Task: estimate the DFT-PBEsol result for Zr substituting for Ta in Li2TaBiO6 in R3 (1 in 7) (remark: doubtful: the moment doesn't fit the electron count, so bands are partly filled on this k-mesh).
Answer: net magnetic moment of the simulation cell (spin only) 0.888 μ_B and highest spin magnetic moment among all atomic sites 0.046 μ_B

Task: estimate the DFT-PBEsol result for Cr substituting for V in SrV2O5 in Pmmn (1 in 8) (remark: doubtful: it relaxed to a cell whose proportions differ from the given one's by over 8%).
Answer: net magnetic moment of the simulation cell (spin only) 1 μ_B and highest spin magnetic moment among all atomic sites 1.639 μ_B